First-principles data

- Ti4Ni7AgAl4 (P-43m): DFT-PBEsol (remark: doubtful) E_mix (ref. TiAg2Al and TiNi2Al, both Fm-3m) 30.10 meV/atom